First-principles data

As₄P₃I₃ (Cm), 2D slab, 2 layers | PBE+D3(BJ) | average distance from each atom to its closest neighbor 2.461 angstrom | vertical height h between the lowest and highest atoms 13.00 angstrom | mean interlayer spacing ⟨d⟩ 7.241 angstrom